Simulation summary

WS2:Nb (N_Nb = 10^17 cm⁻³, T_growth = 900 °C, anion share = 0) by VASP (PBEsol with hybrid band edges) (remark: an upper limit) → common logarithm of the compensating charge per cubic centimetre 12